Crystal; System; Theory; Remark; Result
amorphous Al2O3 with 7.2 OH per nm²; "reaction AlMe3 → AlMe2* + Me* (AlMe3 = trimethylaluminium) at a full inhibitor layer of bis(dimethylamino)dimethylsilane (bound by SiMe2(NMe2)2 + H* → SiC4H12N* + C2H7N; 1.8 per nm²), less one molecule per cell,, 1.11 nm² cell"; r2SCAN+rVV10; "one patch of a glass that a learned potential made; the slab has a lower form"; "d_short(Al-O) of the reacting pairs at the TS 1.78 Å; longer active Al-O distance in the transition state 2.87 Å; d_short(C-Al) of the reacting pairs at the TS 2.08 Å; longer active C-Al distance in the transition state 2.41 Å"
a-SiO2 slab with 4.1 surface OH per nm²; "reaction [C2H3O2]* + AlMe2(OiPr) → Me* + [C2H3O2]AlMe(OiPr) (AlMe2(OiPr) = isopropoxodimethylaluminium) at a full inhibitor layer of acetic acid (bound by AcOH + OH* → C2H3O2* + H2O; 3.4 per nm²), less one molecule per cell,, 1.45 nm² cell"; r2SCAN+rVV10; "an unconfirmed saddle; one patch of a glass that a learned potential made; the slab has a lower form"; "Al–O distance of the forming or breaking bond in the activated complex 2.94 Å; C–Si distance of the forming or breaking bond in the activated complex 2.61 Å; Al–C distance of the forming or breaking bond in the activated complex 2.00 Å; O–Si distance of the forming or breaking bond in the activated complex 1.74 Å"